{"compound": "HgO4Sm2(001) slab", "space_group": "C2/m", "method": "r2SCAN", "γ_surf [J/m2]": 0.62}
{"compound": "PTi2(10-10) slab", "space_group": "P-62m", "method": "r2SCAN", "γ_surf [J/m2]": 1.94}